DFT results

formula & space group & theory & result \\
\hline
MoTe$_{2}$(0001) (P6$_{3}$/mmc)/SnO$_{2}$(100) (P4$_{2}$/mnm) & - & r2SCAN+rVV10 & ideal work of separation (W$_{sep}$) 0.422 J/m2; shortest film–substrate distance 3.06 angstrom; potential step due to the interface dipole -1.17 eV \\
Cmc21 Sr2Nb2O7(010) on F-43m GaAs(110) & - & r2SCAN+rVV10 & ideal work of separation (W$_{sep}$) 0.820 J/m2; shortest film–substrate distance 2.08 angstrom; potential step due to the interface dipole -1.38 eV \\
Hf4N3 & R3m & r2SCAN+rVV10 & DFT (r2SCAN+rVV10) work of adhesion to the magnesium (0001) surface 3.01 J/m2; ratio of work of adhesion to work of cohesion for the interface with Mg(0001) (DFT, r2SCAN+rVV10) 2.123 \\
Pm-3m BaSnO3(100) on C2/m As2Te3(100) & - & r2SCAN+rVV10 & ideal work of separation (W$_{sep}$) 0.306 J/m2; shortest film–substrate distance 3.06 angstrom; potential step due to the interface dipole 0.718 eV \\
SnO$_{2}$(100) (P4$_{2}$/mnm)/KZnF$_{3}$(110) (Pm$\bar{3}$m) & - & r2SCAN+rVV10 & ideal work of separation (W$_{sep}$) 1.63 J/m2; shortest film–substrate distance 1.93 angstrom; potential step due to the interface dipole 1.16 eV \\
Si$_{3}$Ge(112) (P$\bar{4}$m2) [diamond structure (110)]/BiVO$_{4}$(010) (Pbcn) heterostructure & - & r2SCAN+rVV10 with HSE06 band edges & valence band offset of the film with respect to the substrate 2.78 eV; conduction band offset of the film with respect to the substrate 0.0562 eV \\
R-3c LaAlO3(0001) on P63/mmc WS2(0001) & - & r2SCAN+rVV10 with HSE06 band edges & valence band offset of the film with respect to the substrate -1.86 eV; conduction band offset of the film with respect to the substrate 1.88 eV \\
AlAs(110) (F$\bar{4}$3m)/BeSe(100) (F$\bar{4}$3m) & - & r2SCAN+rVV10 & ideal work of separation (W$_{sep}$) 0.605 J/m2; shortest film–substrate distance 2.22 angstrom; potential step due to the interface dipole -1.12 eV \\
Na(110) (Im$\bar{3}$m)/Nb$_{3}$Te$_{4}$(10$\bar{1}$0) (P6$_{3}$/m) & - & r2SCAN+rVV10 & ideal work of separation (W$_{sep}$) 0.938 J/m2; shortest film–substrate distance 3.07 angstrom; Φ(film) − Φ(substrate) -1.88 eV \\
Dy(10$\bar{1}$0) (P6$_{3}$/mmc)/NbN(10$\bar{1}$0) (P$\bar{6}$m2) & - & r2SCAN+rVV10 & ideal work of separation (W$_{sep}$) 3.36 J/m2; shortest film–substrate distance 2.16 angstrom; Φ(film) − Φ(substrate) -2.11 eV \\
In$_{0.4375}$Al$_{0.1875}$Ga$_{0.375}$As$_{0.25}$P$_{0.75}$/In$_{0.0625}$Ga$_{0.9375}$As$_{0.875}$P$_{0.125}$ heterojunction, strained to GaAs (001) & - & HSE06 + spin-orbit coupling & conduction band offset of the second layer with respect to the first layer -0.201 eV; valence band offset of the first layer with respect to the second layer -0.361 eV; calculated energy gap of the first layer 1.89 eV; calculated energy gap of the second layer 1.33 eV \\
Pm-3m FeCo(110) on Fm-3m Ba2MgWO6(110) & - & r2SCAN+rVV10 & shortest film–substrate distance 1.87 angstrom; potential step due to the interface dipole 1.61 eV \\